Computed values

a single Ir adatom on W(110) under 3% of biaxial compression; transition-state theory on PBEsol with r2SCAN+rVV10's prefactor (remark: not checked against measurements); rate per path of hopping in the easiest direction (25 °C) 8.9e-05 s⁻¹; rate per path of hopping in the easiest direction (100 °C) 0.16 s⁻¹; rate per path of hopping in the easiest direction (250 °C) 800 s⁻¹; rate per path of hopping in the easiest direction (400 °C) 91000 s⁻¹
Mo adatom on pseudomorphic 2 ML Cu/Ru(0001); transition-state theory on RPBE with r2SCAN+rVV10's prefactor (remark: not checked against measurements; the adatom is metastable, as it's lower once it enters or rearranges the surface; functionals disagree on its spin; the added element's arrangement is assumed; only a scale, as the barrier is under 3 kT); rate per path of hopping in the easiest direction (25 °C) 3.1e+12 s⁻¹; rate per path of hopping in the easiest direction (100 °C) 3.2e+12 s⁻¹; rate per path of hopping in the easiest direction (250 °C) 3.4e+12 s⁻¹; rate per path of hopping in the easiest direction (400 °C) 3.5e+12 s⁻¹
one adsorbed gold atom on the (100) surface of Au; transition-state theory on RPBE with r2SCAN+rVV10's prefactor (remark: the same calculation in r2SCAN+rVV10 missed its lab check on barriers); rate per path of hopping in the easiest direction (25 °C) 3100 s⁻¹; rate per path of hopping in the easiest direction (100 °C) 190000 s⁻¹; rate per path of hopping in the easiest direction (250 °C) 2e+07 s⁻¹; rate per path of hopping in the easiest direction (400 °C) 2.7e+08 s⁻¹
a single Cu adatom on Mo(110) with Bi in a quarter of its top layer; transition-state theory on PBEsol with r2SCAN+rVV10's prefactor (remark: not checked against measurements; the added element's arrangement is assumed); rate per path of hopping in the easiest direction (25 °C) 1.7 s⁻¹; rate per path of hopping in the easiest direction (100 °C) 610 s⁻¹; rate per path of hopping in the easiest direction (250 °C) 500000 s⁻¹; rate per path of hopping in the easiest direction (400 °C) 2.1e+07 s⁻¹
Ru monomer on Ta(110) with a quarter of the first-layer atoms replaced by Cr; transition-state theory on PBEsol (remark: not checked against measurements; the added element's arrangement is assumed); rate per path of hopping in the easiest direction (25 °C) 1.3e-10 s⁻¹; rate per path of hopping in the easiest direction (100 °C) 3.7e-06 s⁻¹; rate per path of hopping in the easiest direction (250 °C) 0.45 s⁻¹; rate per path of hopping in the easiest direction (400 °C) 290 s⁻¹
lone ruthenium atom on copper (111) carrying 25% of a monolayer of oxygen; transition-state theory on RPBE with r2SCAN+rVV10's prefactor (remark: not checked against measurements; the adatom is metastable, as it's lower once it enters or rearranges the surface; the added element's arrangement is assumed); rate per path of hopping in the easiest direction (25 °C) 1.1e+08 s⁻¹; rate per path of hopping in the easiest direction (100 °C) 1.1e+09 s⁻¹; rate per path of hopping in the easiest direction (250 °C) 1.6e+10 s⁻¹; rate per path of hopping in the easiest direction (400 °C) 7.1e+10 s⁻¹
single Ru adatom on one-layer MoS2; transition-state theory on HSE06//r2SCAN+rVV10 with r2SCAN+rVV10's prefactor (remark: the same calculation in r2SCAN+rVV10 missed its lab check on barriers); rate per path of hopping in the easiest direction (25 °C) 0.021 s⁻¹; rate per path of hopping in the easiest direction (100 °C) 17 s⁻¹; rate per path of hopping in the easiest direction (250 °C) 35000 s⁻¹; rate per path of hopping in the easiest direction (400 °C) 2.4e+06 s⁻¹
Cu monomer on Co(0001) with a quarter of the first-layer atoms replaced by Ti; transition-state theory on RPBE (remark: not checked against measurements; the added element's arrangement is assumed); rate per path of hopping in the easiest direction (25 °C) 86000 s⁻¹; rate per path of hopping in the easiest direction (100 °C) 2.8e+06 s⁻¹; rate per path of hopping in the easiest direction (250 °C) 1.5e+08 s⁻¹; rate per path of hopping in the easiest direction (400 °C) 1.3e+09 s⁻¹
a single Ir adatom on two layers of pseudomorphic Pt on Ir(111); transition-state theory on RPBE with r2SCAN+rVV10's prefactor (remark: not checked against measurements; functionals disagree on its spin; the added element's arrangement is assumed); rate per path of hopping in the easiest direction (25 °C) 4.1e+08 s⁻¹; rate per path of hopping in the easiest direction (100 °C) 2.1e+09 s⁻¹; rate per path of hopping in the easiest direction (250 °C) 1.4e+10 s⁻¹; rate per path of hopping in the easiest direction (400 °C) 3.9e+10 s⁻¹
C/TaC(100) (single adatom, bare surface); transition-state theory on r2SCAN+rVV10 (remark: this method missed its lab check on barriers); rate per path of hopping in the easiest direction (25 °C) 0.076 s⁻¹; rate per path of hopping in the easiest direction (100 °C) 49 s⁻¹; rate per path of hopping in the easiest direction (250 °C) 79000 s⁻¹; rate per path of hopping in the easiest direction (400 °C) 4.8e+06 s⁻¹
Cu/AlN(10-10) (single adatom, bare surface); transition-state theory on r2SCAN+rVV10 (remark: this method missed its lab check on barriers); rate per path of hopping in the easiest direction (25 °C) 1300 s⁻¹; rate per path of hopping in the easiest direction (100 °C) 110000 s⁻¹; rate per path of hopping in the easiest direction (250 °C) 1.7e+07 s⁻¹; rate per path of hopping in the easiest direction (400 °C) 2.7e+08 s⁻¹
single Ru adatom on a single pseudomorphic layer of Ir on Rh(111); transition-state theory on r2SCAN+rVV10 with PBEsol's prefactor (remark: not checked against measurements; the program warned about an electronic state; functionals disagree on its spin; the slab's magnetism may be an artefact; the added element's arrangement is assumed); rate per path of hopping in the easiest direction (25 °C) 3.9e+08 s⁻¹; rate per path of hopping in the easiest direction (100 °C) 2.4e+09 s⁻¹; rate per path of hopping in the easiest direction (250 °C) 2e+10 s⁻¹; rate per path of hopping in the easiest direction (400 °C) 6.2e+10 s⁻¹
molybdenum adatom on osmium (0001); transition-state theory on RPBE with r2SCAN+rVV10's prefactor (remark: the same calculation in r2SCAN+rVV10 missed its lab check on barriers); rate per path of hopping in the easiest direction (25 °C) 450 s⁻¹; rate per path of hopping in the easiest direction (100 °C) 43000 s⁻¹; rate per path of hopping in the easiest direction (250 °C) 7.7e+06 s⁻¹; rate per path of hopping in the easiest direction (400 °C) 1.4e+08 s⁻¹
sulfur adatom on nickel (111); transition-state theory on RPBE (remark: the same calculation in r2SCAN+rVV10 missed its lab check on barriers); rate per path of hopping in the easiest direction (25 °C) 1.7e+08 s⁻¹; rate per path of hopping in the easiest direction (100 °C) 1.3e+09 s⁻¹; rate per path of hopping in the easiest direction (250 °C) 1.4e+10 s⁻¹; rate per path of hopping in the easiest direction (400 °C) 5.3e+10 s⁻¹
F/β-Mo2N(001) (single adatom, clean surface); transition-state theory on RPBE with rev-vdW-DF2's prefactor (remark: the same calculation in r2SCAN+rVV10 missed its lab check on barriers); rate per path of hopping in the easiest direction (25 °C) 630000 s⁻¹; rate per path of hopping in the easiest direction (100 °C) 1.4e+07 s⁻¹; rate per path of hopping in the easiest direction (250 °C) 5.2e+08 s⁻¹; rate per path of hopping in the easiest direction (400 °C) 3.8e+09 s⁻¹